Computed values

Compound, System, Method, Remark, Slab E_HOMO (vacuum level = 0) [eV], E_LUMO of the slab relative to E_vac [eV]
"amorphous Si2N2O surface model with NH2, OH and NH groups at respective areal densities of 1.7, 3.4 and 3.4 nm⁻²", "full inhibitor layer of (dimethylamino)trimethylsilane (bound by SiMe3(NMe2) + H* → SiC3H9* + C2H7N), 1.18 nm² supercell, coverage of 2.5 molecules/nm²", r2SCAN+rVV10, one patch of a glass that a learned potential made; the slab has a lower form, -4.98, -0.66